{"formula": "TaTi2GaScSbO12", "sg": "Cm", "xc": "HSE06", "computed band-gap energy [eV]": 3.93}
{"formula": "BaZn2O3", "sg": "Immm", "xc": "r2SCAN", "net magnetic moment μ [Bohr magnetons per atom]": 0.00}
{"formula": "Ti4Li2O9(110) surface", "sg": "P21/m", "xc": "r2SCAN", "surface energy per unit area [J/m2]": 0.80}
{"formula": "LiAl3Sb2Te2", "sg": "P-4m2", "xc": "r2SCAN+rVV10", "D_calc [g/cc]": 4.15, "formation energy ΔEcp relative to the most competing phases [meV per atom]": 13, "E_coh [eV/atom]": 3.45}
{"formula": "Be12SiB6", "sg": "Pmm2", "xc": "r2SCAN", "net magnetic moment μ [Bohr magnetons per atom]": 0.00}
{"formula": "Sn2Na2K2Sb2IBr", "sg": "R3m", "case": "temperature: 300", "xc": "r2SCAN+rVV10", "c-axis lattice thermal conductivity at room temperature from the Boltzmann transport equation with r2SCAN [W/m·K]": 0.66}
{"formula": "LiCaTiTaO6", "sg": "P-1", "xc": "r2SCAN", "D_calc [g/cc]": 5.62, "E_coh [eV/atom]": 6.50}
{"formula": "rhombohedral PSN", "sg": "R3", "xc": "HSE06", "formation energy per atom [eV/atom]": -2.34}